DFT results

Cu₂GaAlSe₄(103) surface (#121), a half layer of Cu termination above Se and Al, from the bulk band edges
functional: r2SCAN
E_vac − E_CBM: 4.38 eV

Ba₃Ga₂ZrO₈(101̄0) surface (#164), BaGaO₂ termination above 2 O, from the bulk band edges
functional: r2SCAN
E_vac − E_CBM: 0.32 eV